Simulation summary

LiScPtSi (space group F$\bar{4}$3m, No. 216), biaxially strained by +1% in the (001) plane
functional: HSE06
calculated energy band gap: 1.58 eV

Ba$_2$CeRuO$_6$ (space group Fm$\bar{3}$m, No. 225)
functional: vdW-DF-cx+U
calculated energy band gap: 0.00 eV